{"compound": "Ca3TbAlTi3O12", "space_group": "Ia-3", "system": "(211) surface", "method": "r2SCAN meta-GGA", "remark": "may be polar", "surface energy per unit area [J/m2]": 1.51}